DFT results

hydrolysis of the Si–O bond in the SiO2 cluster model SiF3-OSi(OH)3 by H2O in aqueous solution (1 extra explicit H2O, pure water with no added etchant, stepwise via adduct) was studied in LC-ωPBE-D3(BJ)/SMD//B3LYP-D4 (remark: this method missed its lab check; the vibrations don't confirm a saddle), where its TS3 free energy referenced to the free reactants (H transfer, 25 °C) equals 48.9 kJ mol⁻¹.
Within r2SCAN+rVV10//rev-vdW-DF2, the ScBr–ScSi(010) adsorption system (scandium/silicon surface termination, Miller indices in the c < a < b setting) (remark: the same calculation in rev-vdW-DF2 missed its lab check) is found to have an energy of formation from Sc(s), HBr(g) and H2(g) of -2.03 eV.
the aqueous half-reaction [Cu(C5HF6O2)(H2O)4]⁺ + e⁻ → [Cu(C5HF6O2)(H2O)2] + 2 H2O (ligand, in any protonation state: hexafluoroacetylacetonate) was studied in r2SCAN-D4/SMD//B3LYP-D4 with no outer waters and a literature proton hydration energy (remark: the same calculation in ωB97M-V/SMD missed its lab check; the method's mean absolute error on like measurements is 0.26 V), where its E° vs SHE equals 0.09 V.
Within optB88-vdW//rev-vdW-DF2, the surface reaction ZnF(ads) + H(ads) → Zn(ads) + HF(ads) on Pt(111) (remark: this method puts whole depositions too far uphill) is found to have a surface reaction energy ΔE, each adsorbate in its own cell of 0.65 eV.
4H-SiC (P63mc) with S on 6.25% of the C sites (3.0×10²¹ cm⁻³) (periodic array of neutral dopants, site beside 4 Si (hexagonal), at the undoped r2SCAN lattice, site symmetry 3m, no spin-orbit coupling) was studied in HSE06 on r2SCAN geometries (remark: not checked against measurements; the structure may be peculiar to so small a cell; another form is close in energy, and other methods may prefer it; the conduction band edge is ill-defined), where its doping-induced shift of the lowest level of the split conduction band edge equals -2.944 eV, its spectral weight of the lowest level of the split conduction band edge equals 12 %, its dopant-induced shift of the second-lowest CBM sublevel equals -0.289 eV, its spectral weight of the second-lowest sublevel of the split CBM equals 16 %, its doping-induced shift of the third-lowest sublevel of the split conduction band edge equals -0.134 eV and its third-lowest split CB-edge level spectral weight equals 40 %.
Within LDA on PBEsol geometries, random substitution of ruthenium by tin in Ru (ruthenium metal) [P6_3/mmc, #194] (defect-to-lattice-site ratio 12.0:100) is found to have a g(EF), electronic density of states per atom at the Fermi level of 0.87 states/(eV atom).
Within rev-vdW-DF2, an ordered monolayer of the alkyne C6H10 (C-H* + R-C≡CH → C-CH=CHR*, R = butyl) on H-passivated diamond(111) surface, with every outermost C atom capped by one H (remark: this kind of calculation missed its lab check) is found to have a coverage Γ of lowest E per molecule (tested at 3.65, 4.56 and 5.21) of 4.56 molecules/nm².
A C atom (bonded to H, O and 2 C; C-O 1.42 Å, C-C 1.52 Å) of intact adsorbed Ti(OiPr)4 on pristine Cu(111) (surface coverage 0.67 nm⁻²) was studied in RPBE ΔSCF on r2SCAN+rVV10 geometries (remark: its lab check passed, but had no case like this; the hole is probably overscreened in this small cell; a charge-transfer final state, so the main line may lie higher), where its C 1s binding energy (referenced to the Fermi level, calibrated to one measured line) equals 287.89 eV.